First-principles data

## Cu (space group Fm-3m, no. 225), Si_Cu–F_Cu defect pair, separated by 4.34 Å in a supercell with 108 lattice sites, nominal site-to-site distance 4.37 Å, 1 host atom adjacent to both
r2SCAN meta-GGA results
change in relaxation volume upon pair formation: -0.2 Å³
maximum displacement d_max of the host atoms: 0.07 Å
QTAIM atomic charge q(Si): 0.12 e
nearest Si–Cu separation: 2.49 Å
off-center displacement of Si: 0.01 Å
QTAIM atomic charge q(F): -0.75 e